CsNaPo (P4/nmm) by DFT-r2SCAN => energy of formation -1.1 eV per atom
strontium palladium silicide SrPd$_2$Si$_2$, slab cut parallel to the (100) plane, around 8 angstroms thick, outermost palladium swapped out for copper by TM => density of states within about 0.2 eV of the Fermi level 0.587 states/eV per atom
orthorhombic gold copper indium telluride AuCuIn$_2$Te$_4$ (Fmm2, orthorhombic) by DFT-r2SCAN => volume 32 Å³ per atom
hexagonal lutetium scandium oxide LuScO$_3$ (P6$_3$/mmc, hexagonal), La$_{\mathrm{Sc}}$, substitution level 1/6 by optB88-vdW (remark: doubtful: it includes the strain energy of another functional's geometry) => substitution energy 1.6 eV